{"formula": "gaseous As(OH)", "case": "name: hydroxoarsenic", "xc": "ωB97M-V//ωB97X-D3(BJ)", "remark": "not checked against measurements", "vertical ionization energy [eV]": 8.49, "adiabatic ionization energy [eV]": 8.32, "vertical electron affinity [eV]": 0.69, "adiabatic electron affinity [eV]": 0.80, "anion vertical detachment energy [eV]": 0.89}
{"formula": "amorphous HfO2 with 6.7 OH/nm²", "case": "reaction C3H7O* + H* → iPrOH at a full inhibitor layer of isopropanol (bound by iPrOH + OH* → C3H7O* + H2O; 5.0 per nm²), 1.19 nm² cell", "xc": "transition-state theory on r2SCAN+rVV10", "remark": "this method missed its lab check on layers' densities and losses; one patch of a glass that a learned potential made", "log10 of the rate constant of desorption of the gaseous product in s⁻¹ (250 °C)": 8.7}
{"formula": "dissociative attachment process e + MoSF3 → S + MoF3⁻ in the gas phase", "xc": "CCSD(T)//ωB97X-D3(BJ)", "remark": "not checked against measurements; a large triples correction; a ground state's spin is unsure", "thermochemical threshold energy at 0 K [eV]": 2.59}
{"formula": "Ti-doped tetragonal HfO2 (P42/nmc) with 12.5% of the cation sites substituted", "case": "stress-free, one quasi-random Hf28Ti4O64 cell", "xc": "r2SCAN+rVV10", "remark": "not checked against measurements; the tetragonal cell is distorted, and is tetragonal only on average; the cell is held, and may deform if free; the atoms moved further after the cell was relaxed, which leaves some stress", "mean optical permittivity": 4.91}